compound, symmetry, system, method, result, experimental value
monoclinic Ti2GaGe3, C2, -, DFT (r2SCAN), magnetization M 0.00 μB/atom, -
rock-salt zinc monosulfide, Fm-3m, -, hybrid DFT (HSE06), E_form -0.65 eV per atom, ZnS (phase not stated): formation enthalpy -1.0674 eV/atom (298.15 K)
tetragonal trizinc diarsenide, P-42_1m, -, DFT (r2SCAN), magnetization M 0.00 μB/atom, -
monoclinic Zn2Be11S12, C2, -, DFT (r2SCAN), average sound velocity vm 4.72 km s⁻¹; maximum speed of sound in any direction 8.54 km s⁻¹; speed of the slowest acoustic mode in its slowest direction 3.79 km s⁻¹; polycrystalline specific acoustic impedance ρv_L 19.7 MRayl; amorphous limit of the lattice thermal conductivity at 300 K from the Cahill model 1.17 W/m·K, -
triclinic LiAlGe6, P-1, -, r2SCAN+rVV10, bulk modulus 67 GPa, -
orthorhombic Ca3MgPd2Ag, Cmcm, -, DFT (r2SCAN), bulk modulus 51 GPa, -
tetragonal Rb3KBi4O12, P4/mmm, (2 0 1) slab, DFT (r2SCAN), surface energy 0.75 J m-2, -
triclinic MgAl2Si3O10, P-1, -, DFT (r2SCAN), density ρ 3.61 g/cm³; formation energy with respect to competing phases 56 meV per atom; atomisation energy per atom 6.28 eV per atom, -